Computed values

With r2SCAN meta-GGA, we obtain for the Σ5 (310)[001] symmetric tilt grain boundary in bcc Mo (pulled along its normal at 0 K with the lateral lattice held, 52-site bicrystal 5.2 Å across at its narrowest with boundaries 13 Å apart, 520 eV cutoff) (remark: not checked against measurements; usually a few % past an instability) an ideal tensile strength (the highest normal stress) of 30.9 GPa.
With r2SCAN meta-GGA, we obtain for an ordered alloy with Ge on 1 of 8 In sites in InP (space group F-43m) (neutral In7GeP8 cell of symmetry F-43m, in tension along [111], other stresses relaxed) (remark: not checked against measurements; earlier instabilities weren't tested) an ideal tensile strength (first peak of the true stress) of 11.6 GPa, an engineering tensile strain at the peak stress of 17.5 % and a change in the ideal tensile strength from the pure host's of -8.1 %.
Calculations on F segregated to a substitutional site at the Σ5 (310)[001] STGB in fcc Cu (GB area per F atom 0.20 nm², pulled perpendicular to the GB at 0 K with Poisson contraction suppressed, GBs spaced 12 Å apart in a 40-site bicrystal of minimum transverse size 3.6 Å) with RPBE (remark: not checked against measurements; a rearranged structure's, as it gave way in part first, so it may depend much on the loading steps; usually a few % past an instability) yield an ideal tensile strength (the highest normal stress) of 8.2 GPa.
Calculations on silica (SiO₂) (space group P4₂/mnm, no. 136) (rutile type, tensile loading in the [110] direction, transverse and shear stresses relaxed) with DFT (PBEsol) (remark: the same calculation in r2SCAN missed its lab check; in r2SCAN an instability sets in before the peak) yield an ideal tensile strength (first peak of the true stress) of 34.5 GPa.
Calculations on Zr substituting for Ni at the Σ5 (310)[001] symmetric tilt grain boundary in CsCl-type NiAl (GB area per Zr atom 0.52 nm², pulled perpendicular to the GB at 0 K with Poisson contraction suppressed, GBs spaced 13 Å apart in a 112-site bicrystal of minimum transverse size 5.7 Å) with r2SCAN meta-GGA (remark: not checked against measurements; usually a few % past an instability) yield an ideal tensile strength (the highest normal stress) of 18.4 GPa.
With r2SCAN meta-GGA, we obtain for an ordered alloy with Sn substituting for 1 of 16 W atoms in tungsten (W) (space group Im3̄m, no. 229) (uncharged W₁₅Sn ordered cell, symmetry Pm-3m, pulled along [100] under uniaxial stress) (remark: not checked against measurements; earlier instabilities weren't tested) an ideal tensile strength (first peak of the true stress) of 24.8 GPa, an engineering tensile strain at the peak stress of 15 % and a change in the ideal tensile strength from the pure host's of -23.4 %.
Calculations on indium arsenide (InAs) (space group F4̄3m, no. 216) ([100] tensile test at a constant confining pressure of 8 GPa, other stresses relaxed, stress and strain measured from the hydrostatically compressed state) with r2SCAN meta-GGA (remark: not checked against measurements; in r2SCAN an instability sets in before the peak) yield an ideal tensile strength (first peak of the true stress) of 18.1 GPa and an engineering tensile strain at the peak stress of 30 %.
Calculations on ZnO (space group P63mc) (wurtzite structure, under a constant hydrostatic pressure of 8 GPa, in tension along [2-1-10], other stresses relaxed, stress and strain counted from the hydrostatic state) with RPBE (remark: not checked against measurements) yield an ideal tensile strength (first peak of the true stress) of 12.4 GPa and an engineering tensile strain at the peak stress of 16.2 %.